DFT results

According to r2SCAN, Cs2(AsF6)Cl in R-3m has an average Bader charge of Cs of 0.92 e, an average Bader charge of As of 3.26 e, an average Bader charge of Cl of -0.86 e and an average Bader charge of F of -0.71 e.